DFT results

r²SCAN+rVV10 with HSE06 band edges run on 1T-hafnium disulfide (space group #164), palladium atom occupying a hafnium lattice site (remark: a further charge may be stable; a charge may not be stable; a lower state may be missing) finished: lowest stable charge = -2 e
r²SCAN with HSE06 band edges run on Ga3AlP4 (space group #215), iron atom occupying an aluminum lattice site, ordered alloy (remark: a charge may not be stable; this method missed its lab check) finished: lowest stable charge = -2 e
DD-RSH-CAM run on GaAl7N8 (space group #8), rhenium atom occupying an aluminum lattice site, chemically ordered alloy, 4b site, 4 N neighbors, mean bond length 1.89 Å (remark: a charge may not be stable) finished: lowest stable charge = -2 e
r²SCAN with HSE06 band edges run on alpha-aluminum fluoride (space group #167), sulfur atom occupying a fluorine lattice site (remark: this method missed its lab check) finished: lowest stable charge = -1 e